At the TASK level, NaLiMgTe2 (P3m1) shows a harmonic average of the effective mass of holes over crystal directions of 0.818 m0.

According to TASK, GaLuZnSe2STe (P1) has a harmonic average of the effective mass of holes over crystal directions of 0.545 m0.